LiHgPu2O8 (No. 65); r2SCAN meta-GGA; Pu spin moment magnitude (with SOC) 1.30 μB; net spin moment μS from a spin-orbit calculation 2.77 μB per formula unit
Rb2WBr5Cl (Fmm2); r²SCAN+U+rVV10; W spin moment magnitude (with SOC) 1.24 μB
KHgMnBr6 (No. 163); r²SCAN+U+rVV10; Mn spin moment magnitude (with SOC) 4.24 μB; net spin moment μS from a spin-orbit calculation 4.02 μB per formula unit
GdCuW2O8 (No. 2); r2SCAN meta-GGA; Gd spin moment magnitude (with SOC) 6.83 μB; net spin moment μS from a spin-orbit calculation 6.97 μB per formula unit
Ta3MoS6 (No. 182); r2SCAN meta-GGA; Mo spin moment magnitude (with SOC) 0.65 μB
ScCo6Sn6 (No. 191); r2SCAN meta-GGA; Sc spin moment magnitude (with SOC) 0.23 μB; Co spin moment magnitude (with SOC) 1.38 μB
CuNiPuO6 (No. 102); r²SCAN+U; Cu spin moment magnitude (with SOC) 0.92 μB; Ni spin moment magnitude (with SOC) 1.50 μB; Pu spin moment magnitude (with SOC) 1.32 μB; O spin moment magnitude (with SOC) 0.20 μB; net spin moment μS from a spin-orbit calculation 1.00 μB per formula unit
FePa(PO4)2 (No. 2); r²SCAN+U; Fe spin moment magnitude (with SOC) 3.51 μB; Pa spin moment magnitude (with SOC) 0.82 μB